r²SCAN+rVV10 shifted to the HSE06 gap gives Tl5BiS4 (C2/m) a calculated optical absorption onset relative to Eg of 0.55 eV, a direct absorption edge (α = 10 μm⁻¹) of 2.01 eV, a direct absorption coefficient at 589 nm of 13 per μm and a theoretical maximum power conversion efficiency of a 0.5 μm thick solar cell from direct absorption of 18.7 %.
r²SCAN+rVV10 shifted to the HSE06 gap gives K2CeI4Cl2 (C2/m) a calculated optical absorption onset relative to Eg of 0.37 eV, a direct absorption edge (α = 10 μm⁻¹) of 2.57 eV, a direct absorption coefficient at 589 nm of 0.77 per μm and a theoretical maximum power conversion efficiency of a 0.5 μm thick solar cell from direct absorption of 16.1 %.
r²SCAN+rVV10 shifted to the HSE06 gap predicts that C16H13N3O4 (No. 2) has a calculated optical absorption onset relative to Eg of 0.08 eV, a direct absorption edge (α = 10 μm⁻¹) of 4.17 eV, a direct absorption coefficient at 589 nm of 0.00 per μm and a theoretical maximum power conversion efficiency of a 0.5 μm thick solar cell from direct absorption of 5.6 %.
r²SCAN+U shifted to the HSE06 gap gives Mn2O3F (No. 74) a calculated optical absorption onset relative to Eg of 0.42 eV, a direct absorption edge (α = 10 μm⁻¹) of 2.17 eV, a direct absorption coefficient at 589 nm of 2.9 per μm and a theoretical maximum power conversion efficiency of a 0.5 μm thick solar cell from direct absorption of 19.5 %.
r²SCAN+U shifted to the HSE06 gap predicts that V4O5F7 (P1) has a calculated optical absorption onset relative to Eg of 0.20 eV, a direct absorption edge (α = 10 μm⁻¹) of 3.10 eV, a direct absorption coefficient at 589 nm of 0.00 per μm and a theoretical maximum power conversion efficiency of a 0.5 μm thick solar cell from direct absorption of 6.8 %.
r²SCAN+rVV10 shifted to the HSE06 gap predicts that C8H16Br4S2Te (No. 14) has a calculated optical absorption onset relative to Eg of 0.03 eV, a direct absorption edge (α = 10 μm⁻¹) of 2.68 eV, a direct absorption coefficient at 589 nm of 0.00 per μm and a theoretical maximum power conversion efficiency of a 0.5 μm thick solar cell from direct absorption of 8.4 %.
r²SCAN+rVV10 shifted to the HSE06 gap predicts that K2AgNbS4 (Fddd) has a calculated optical absorption onset relative to Eg of 0.18 eV, a direct absorption edge (α = 10 μm⁻¹) of 3.27 eV, a direct absorption coefficient at 589 nm of 0.00 per μm and a theoretical maximum power conversion efficiency of a 0.5 μm thick solar cell from direct absorption of 8.2 %.
r²SCAN+U shifted to the HSE06 gap gives NiAu2GeO4 (No. 10) a calculated optical absorption onset relative to Eg of 1.63 eV, a direct absorption edge (α = 10 μm⁻¹) of 2.97 eV, a direct absorption coefficient at 589 nm of 0.59 per μm and a theoretical maximum power conversion efficiency of a 0.5 μm thick solar cell from direct absorption of 12.0 %.